HSE06 on r²SCAN geometries gives an O atom (bonded to 1 In, 1 Ga and 2 Zn; 2.45 Å from the defect) at an O vacancy holding one H (charge +1; as H on metal; the missing O was bonded to 2 Ga and 2 Zn; nearest metals Ga at 1.8 Å, Ga at 2.3 Å, Zn at 2.3 Å, Zn at 2.5 Å and Zn at 3.2 Å) in amorphous oxide with a metal composition of In:Ga:Zn = 1:3:6 (remark: such values missed their lab check; a learned potential made the glass) a ¹⁷O quadrupole coupling C_Q (eQV_zz/h) of 3.88 MHz.

HSE06 on r²SCAN geometries gives an O atom (bonded to 2 In and 1 Ga; 3.93 Å from the defect) at interstitial H (charge -1; as H on metal; nearest metals Zn at 1.7 Å, In at 1.9 Å, Zn at 2.7 Å, In at 2.9 Å and Ga at 3.3 Å) in amorphous InGaZnO4 (remark: such values missed their lab check; a learned potential made the glass; usually not the lowest form at this charge; includes a lasting rearrangement of the glass) a ¹⁷O quadrupole coupling C_Q (eQV_zz/h) of 6.01 MHz.